Calculated properties

Calculations on a freestanding ZrO2 membrane with (110) faces and 5 cation layers, derived from the monoclinic P21/c polymorph (bare surfaces) with r²SCAN+rVV10 (remark: not checked against measurements) yield a mean bond length of O bound to 2 cations (at the face with the lower vacuum level) of 1.99 Å, a mean Bader charge of O bound to 2 cations (at the face with the lower vacuum level) of -1.24 e, a mean bond length of O bound to 3 cations (at the face with the lower vacuum level) of 2.12 Å and a mean Bader charge of O bound to 3 cations (at the face with the lower vacuum level) of -1.32 e.
With r²SCAN+rVV10, we obtain for a freestanding (010)-oriented Hf0.5Zr0.5O2 thin film 5 cation layers thick, cut from the ferroelectric orthorhombic Pca2_1 phase (polarization along the c axis, alternating Hf/Zr layers, bare surfaces) (remark: not checked against measurements) a mean bond length of O bound to 2 cations (at the face with the higher vacuum level) of 2.03 Å, a mean Bader charge of O bound to 2 cations (at the face with the higher vacuum level) of -1.26 e, a mean bond length of O bound to 3 cations (at the face with the higher vacuum level) of 2.08 Å and a mean Bader charge of O bound to 3 cations (at the face with the higher vacuum level) of -1.31 e.
With r²SCAN+rVV10, we obtain for a free-standing (-111) film of 6 cation layers cut from monoclinic (P21/c) HfO2 (bare) (remark: not checked against measurements) a mean bond length of O bound to 2 cations (at the surface) of 1.97 Å, a mean Bader charge of O bound to 2 cations (at the surface) of -1.21 e, a mean bond length of O bound to 3 cations (at the surface) of 2.13 Å, a mean Bader charge of O bound to 3 cations (at the surface) of -1.33 e, a mean bond length of O bound to 4 cations (at the surface) of 2.18 Å and a mean Bader charge of O bound to 4 cations (at the surface) of -1.35 e.